Calculated properties

Crystal  Space group  System  Functional  Remark  Result
HfSiO4  I41/amd  La on Hf's site, charge +1, spin 1, about C1 symmetry, nucleus: Hf with 8 O at 2.04 to 2.29 Å, 2.08 Å from the atom with the most spin, mean of 2 alike  DD-PBE0 on HSE06 geometries  the defect's images may have set the spin's place; the isotropic part lacks core polarization  A_iso(¹⁷⁷Hf) -9.15 MHz; axial part (A∥ − A_iso)/2 of the ¹⁷⁷Hf hyperfine tensor -0.31 MHz
O-vacancy defect near the interface between HfO2 and GaN(0001)  -  3.3 Å inside the a-HfO2 layer, measured from interface 1 with the Ga-face (0001) of GaN, site bonded to 4 Hf atoms  HSE  one site in one model  spin-only total magnetic moment of the supercell, charge state -2 0.00 μ_B; shortest Hf-Hf distance across the vacancy in charge state -2 3.07 Å